Computed values

BP [F-43m], in shear on (111) along [11-2], other stresses relaxed; r2SCAN; τ_true at shear strain γ = 1.4%: 2.20 GPa; τ_true at shear strain γ = 3.5%: 5.35 GPa; τ_true at shear strain γ = 7%: 10.2 GPa; τ_true at shear strain γ = 10.5%: 14.6 GPa; τ_true at shear strain γ = 14%: 18.1 GPa; τ_true at shear strain γ = 17.5%: 20.7 GPa